DFT results

1. Ir3Te2Se4 (space group C2/m): r²SCAN number of electrons in occupied 4p states per Se atom 4.3, Se 4p-band center vs. E$_{F}$ (occupied states) -3.82 eV
2. Sc$_{4}$CCl$_{6}$ (space group Pbam, orthorhombic): r²SCAN number of electrons in occupied 3d states per Sc atom 1.6, Sc 3d-band center vs. E$_{F}$ (occupied states) -3.50 eV, number of electrons in occupied 2p states per C atom 3.5, C 2p-band center vs. E$_{F}$ (occupied states) -2.85 eV, number of electrons in occupied 3p states per Cl atom 5.4, Cl 3p-band center vs. E$_{F}$ (occupied states) -5.67 eV
3. Ag-Au-Ga compound Ag$_{2}$Au$_{2}$Ga$_{3}$ (space group C2/m, monoclinic): r²SCAN number of electrons in occupied 4d states per Ag atom 9.8, Ag 4d-band center vs. E$_{F}$ (occupied states) -4.68 eV, number of electrons in occupied 5d states per Au atom 9.6, Au 5d-band center vs. E$_{F}$ (occupied states) -5.41 eV, number of electrons in occupied 4s states per Ga atom 1.3, Ga 4s-band center vs. E$_{F}$ (occupied states) -6.45 eV
4. BaLiB$_{9}$O$_{15}$ (space group R3c, rhombohedral): r²SCAN number of electrons in occupied 5p states per Ba atom 6.0, barium 5p band centre (filled states only, valence band top at zero) -9.91 eV, number of electrons in occupied 2p states per B atom 1.1, boron 2p band centre (filled states only, valence band top at zero) -4.79 eV, number of electrons in occupied 2p states per O atom 4.9, oxygen 2p band centre (filled states only, valence band top at zero) -2.92 eV
5. Hf$_{2}$Sc$_{4}$C$_{3}$S$_{3}$ (space group C2/c, monoclinic): r²SCAN number of electrons in occupied 3d states per Sc atom 1.8, Sc 3d-band center vs. E$_{F}$ (occupied states) -3.36 eV, number of electrons in occupied 5d states per Hf atom 2.8, number of electrons in occupied 2p states per C atom 3.5, C 2p-band center vs. E$_{F}$ (occupied states) -2.81 eV, number of electrons in occupied 3p states per S atom 4.7
6. LiRa2ReO6 (space group Fm-3m): r²SCAN number of electrons in occupied 5d states per Re atom 3.9, rhenium 5d band centre (filled states only, valence band top at zero) -4.39 eV, number of electrons in occupied 2p states per O atom 5.0, oxygen 2p band centre (filled states only, valence band top at zero) -1.81 eV
7. Hf3Pd2Zn (space group P4mm): r²SCAN number of electrons in occupied 5d states per Hf atom 3.1, Hf 5d-band center vs. E$_{F}$ (occupied states) -1.95 eV, number of electrons in occupied 4d states per Pd atom 9.3, Pd 4d-band center vs. E$_{F}$ (occupied states) -3.72 eV, number of electrons in occupied 3d states per Zn atom 9.9, Zn 3d-band center vs. E$_{F}$ (occupied states) -7.53 eV
8. AuICl$_{2}$ (space group Pnma, orthorhombic): r²SCAN+rVV10 number of electrons in occupied 5d states per Au atom 9.2, gold 5d band centre (filled states only, valence band top at zero) -3.90 eV, number of electrons in occupied 5p states per I atom 4.9, iodine 5p band centre (filled states only, valence band top at zero) -2.03 eV, number of electrons in occupied 3p states per Cl atom 5.4, chlorine 3p band centre (filled states only, valence band top at zero) -1.91 eV
9. Cs3Ce2AgSe6 (space group C2/m): r²SCAN+rVV10 number of electrons in occupied 5p states per Cs atom 6.0, cesium 5p band centre (filled states only, valence band top at zero) -8.47 eV, number of electrons in occupied 4d states per Ag atom 9.9, silver 4d band centre (filled states only, valence band top at zero) -2.69 eV, number of electrons in occupied 5d states per Ce atom 2.1, number of electrons in occupied 4f states per Ce atom 1.0
10. C$_{18}$H$_{14}$Cl$_{2}$N$_{2}$Zn (space group P$\bar{1}$, triclinic): r²SCAN+rVV10 number of electrons in occupied 2p states per C atom 2.8, carbon 2p band centre (filled states only, valence band top at zero) -4.57 eV, number of electrons in occupied 3p states per Cl atom 5.7, chlorine 3p band centre (filled states only, valence band top at zero) -1.04 eV
11. Na2Tl2B10O17 (space group C2/c): r²SCAN number of electrons in occupied 6s states per Tl atom 1.9, thallium 6s band centre (filled states only, valence band top at zero) -2.65 eV, number of electrons in occupied 6p states per Tl atom 0.4, thallium 6p band centre (filled states only, valence band top at zero) -2.10 eV, number of electrons in occupied 2p states per B atom 1.1, boron 2p band centre (filled states only, valence band top at zero) -5.24 eV
12. C28H18N4O2 (space group P-1): r²SCAN+rVV10 number of electrons in occupied 2p states per C atom 2.7, carbon 2p band centre (filled states only, valence band top at zero) -5.36 eV, number of electrons in occupied 1s states per H atom 0.7, hydrogen 1s band centre (filled states only, valence band top at zero) -5.96 eV, number of electrons in occupied 2p states per O atom 4.1, oxygen 2p band centre (filled states only, valence band top at zero) -4.70 eV
13. Sc-Zr-Ni-Al compound ScZrNi$_{2}$Al$_{4}$ (space group Amm2, orthorhombic): r²SCAN number of electrons in occupied 3p states per Al atom 2.4, Al 3p-band center vs. E$_{F}$ (occupied states) -3.19 eV
14. CsUTaO$_{6}$ (cesium uranium tantalum oxide) (space group Imma, orthorhombic): r²SCAN number of electrons in occupied 5d states per Ta atom 2.3, tantalum 5d band centre (filled states only, valence band top at zero) -3.57 eV, number of electrons in occupied 2p states per O atom 4.7, oxygen 2p band centre (filled states only, valence band top at zero) -2.17 eV
15. tetragonal germanium monoarsenide: r²SCAN number of electrons in occupied 4s states per Ge atom 1.6, Ge 4s-band center vs. E$_{F}$ (occupied states) -8.25 eV, number of electrons in occupied 4p states per Ge atom 2.4, number of electrons in occupied 4s states per As atom 1.6, As 4s-band center vs. E$_{F}$ (occupied states) -11.03 eV, number of electrons in occupied 4p states per As atom 3.4
16. BaPdV$_{2}$O$_{8}$ (barium palladium vanadium oxide) (space group P$\bar{3}$, trigonal): r²SCAN number of electrons in occupied 5p states per Ba atom 5.9, barium 5p band centre (filled states only, valence band top at zero) -10.31 eV, number of electrons in occupied 4d states per Pd atom 7.7, palladium 4d band centre (filled states only, valence band top at zero) -3.62 eV, number of electrons in occupied 3d states per V atom 3.0, vanadium 3d band centre (filled states only, valence band top at zero) -3.02 eV
17. C$_{6}$H$_{13}$NO$_{4}$ (space group P2/c, monoclinic): r²SCAN+rVV10 number of electrons in occupied 2p states per N atom 3.7, nitrogen 2p band centre (filled states only, valence band top at zero) -6.86 eV
18. Y3MgIn2 (space group P4/mmm): r²SCAN number of electrons in occupied 4d states per Y atom 2.2, Y 4d-band center vs. E$_{F}$ (occupied states) -1.56 eV, number of electrons in occupied 5s states per In atom 1.2, In 5s-band center vs. E$_{F}$ (occupied states) -5.82 eV, number of electrons in occupied 5p states per In atom 2.4, In 5p-band center vs. E$_{F}$ (occupied states) -2.02 eV
19. Mg-In-Sn compound Mg$_{4}$InSn$_{3}$ (space group Pmmm, orthorhombic): r²SCAN number of electrons in occupied 5p states per Sn atom 3.3, Sn 5p-band center vs. E$_{F}$ (occupied states) -3.03 eV
20. Sr-Pd-Bi compound Sr$_{4}$Pd$_{2}$Bi$_{5}$ (space group P2/m, monoclinic): r²SCAN+rVV10 number of electrons in occupied 4d states per Pd atom 9.6, Pd 4d-band center vs. E$_{F}$ (occupied states) -2.69 eV, number of electrons in occupied 6s states per Bi atom 1.8, Bi 6s-band center vs. E$_{F}$ (occupied states) -10.81 eV, number of electrons in occupied 6p states per Bi atom 3.9, Bi 6p-band center vs. E$_{F}$ (occupied states) -2.33 eV
21. gadolinium digermanate (Gd$_{2}$Ge$_{2}$O$_{7}$) (space group P$\bar{1}$, triclinic): r²SCAN number of electrons in occupied 5d states per Gd atom 1.1, gadolinium 5d band centre (filled states only, valence band top at zero) -2.75 eV, number of electrons in occupied 4f states per Gd atom 7.1, gadolinium 4f band centre (filled states only, valence band top at zero) -2.37 eV, number of electrons in occupied 4s states per Ge atom 0.5, germanium 4s band centre (filled states only, valence band top at zero) -6.90 eV
22. Na-Cd-In compound NaCdIn$_{2}$ (space group Cmcm, orthorhombic): r²SCAN number of electrons in occupied 4d states per Cd atom 9.9, Cd 4d-band center vs. E$_{F}$ (occupied states) -9.33 eV, number of electrons in occupied 5s states per In atom 1.4, In 5s-band center vs. E$_{F}$ (occupied states) -5.35 eV, number of electrons in occupied 5p states per In atom 2.5, In 5p-band center vs. E$_{F}$ (occupied states) -2.53 eV
23. CrGeAsO (space group Pmc2$_{1}$, orthorhombic): r²SCAN number of electrons in occupied 4s states per As atom 1.6, As 4s-band center vs. E$_{F}$ (occupied states) -11.47 eV, number of electrons in occupied 4p states per As atom 3.8, As 4p-band center vs. E$_{F}$ (occupied states) -3.55 eV, number of electrons in occupied 2p states per O atom 4.9, O 2p-band center vs. E$_{F}$ (occupied states) -5.29 eV
24. β-barium metaborate: r²SCAN number of electrons in occupied 5p states per Ba atom 5.9, barium 5p band centre (filled states only, valence band top at zero) -9.99 eV, number of electrons in occupied 2p states per B atom 1.1, boron 2p band centre (filled states only, valence band top at zero) -4.73 eV, number of electrons in occupied 2p states per O atom 5.0, oxygen 2p band centre (filled states only, valence band top at zero) -2.71 eV